Calculated properties

According to HSE06, substitutional copper in diamond cubic Si (charge +1, spin 1, about C3v symmetry, nucleus: Si with 4 Si at 2.35 to 2.38 Å, 5.87 Å from the atom with the most spin, mean of 3 alike) (remark: the ground state is unsure; the isotropic part lacks core polarization) has a ²⁹Si principal hyperfine coupling constant (smallest in magnitude) of -3.33 MHz, an intermediate-magnitude principal value of the ²⁹Si hyperfine tensor of -3.60 MHz and a largest-magnitude principal value of the ²⁹Si hyperfine tensor of -8.83 MHz.
According to HSE06, silicon-site gallium in 4H-SiC (4H polytype, charge 0, spin 1/2, on the hexagonal site of Si, about C1 symmetry, nucleus: Si with 4 C at 1.87 to 1.91 Å, 1.87 Å from the atom with the most spin) (remark: rough, as it's sensitive to the k-mesh; the isotropic part lacks core polarization) has a ²⁹Si principal hyperfine coupling constant (smallest in magnitude) of 17.6 MHz, an intermediate-magnitude principal value of the ²⁹Si hyperfine tensor of 24.5 MHz and a largest-magnitude principal value of the ²⁹Si hyperfine tensor of 25.5 MHz.
According to HSE06, the silicon–oxygen complex ($\mathrm{Si_{N}}$–$\mathrm{O_{i}}$) in beta-Si$_3$N$_4$ (charge 0, spin 1/2, on the N site with 3 Si at a mean 1.74 Å, about C1 symmetry, nucleus: Si with 3 N at 1.75 to 1.78 Å and 1 Si at 2.27 Å, 2.27 Å from the atom with the most spin) (remark: this charge is never the stable one; the isotropic part lacks core polarization) has a ²⁹Si principal hyperfine coupling constant (smallest in magnitude) of 27.2 MHz, an intermediate-magnitude principal value of the ²⁹Si hyperfine tensor of 32.7 MHz and a largest-magnitude principal value of the ²⁹Si hyperfine tensor of 38.2 MHz.